DFT results

Q: What does r2SCAN+rVV10 give for trigonal Rb2CaMgCl6 [#164]?
A: The hole self-trapping energy is 0.94 eV and the depth of the self-trapped hole's level is 2.80 eV.